Simulation summary

We ran PBEsol+DMFT on Al3Fe2Mn [P4/mmm, No. 123] (at p = 4 GPa) and found that its maximum long-time d-shell magnetic moment in the paramagnetic phase is 2.047 μB and its largest instantaneous d-shell magnetic moment is 2.606 μB.

We ran PBEsol+DMFT on AgNi2Si [I4/mcm] and found that its maximum long-time d-shell magnetic moment in the paramagnetic phase is 0.046 μB, its largest instantaneous d-shell magnetic moment is 0.966 μB and its m*/m_band is 1.269.

We ran PBEsol+DMFT on TaVSn [Imma] and found that its maximum long-time d-shell magnetic moment in the paramagnetic phase is 0.285 μB, its largest instantaneous d-shell magnetic moment is 1.897 μB and its m*/m_band is 1.189.

When γ'-MoC [P63/mmc] (at 8 GPa) is calculated with PBEsol+DMFT, the maximum long-time d-shell magnetic moment in the paramagnetic phase is 0.098 μB, the largest instantaneous d-shell magnetic moment is 1.723 μB and the m*/m_band is 1.087.

We ran PBEsol+DMFT on Mg3MoP4 [Pmn21] (-1% uniaxial strain along [100]) and found that its maximum long-time d-shell magnetic moment in the paramagnetic phase is 0.000 μB and its largest instantaneous d-shell magnetic moment is 1.747 μB.

We ran PBEsol+DMFT on LiSr2CuO4 [P4/mmm] and found that its maximum long-time d-shell magnetic moment in the paramagnetic phase is 0.015 μB and its largest instantaneous d-shell magnetic moment is 0.803 μB.

We ran PBEsol+DMFT on AlNb2C [R-3m, No. 166] and found that its maximum long-time d-shell magnetic moment in the paramagnetic phase is 0.080 μB, its largest instantaneous d-shell magnetic moment is 1.697 μB and its m*/m_band is 1.085.

We ran PBEsol+DMFT on Ga2Fe2Rh3Co [Fmmm, No. 69] and found that its maximum long-time d-shell magnetic moment in the paramagnetic phase is 2.802 μB and its largest instantaneous d-shell magnetic moment is 2.960 μB.